Calculated properties

## Ba₂SrSbO₆ (#225)
DFT-r2SCAN results
m(O): 0.16 μB

## NiV3S6 (P-1)
DFT-r2SCAN results
m(Ni): -1.17 μB

## CuPtCl5 (C2/c)
r2SCAN+rVV10 results
m(Cu): 0.24 μB

## Sc₂ZrGa₂ (#127)
DFT-r2SCAN results
m(Sc): 0.22 μB
m(Zr): 0.61 μB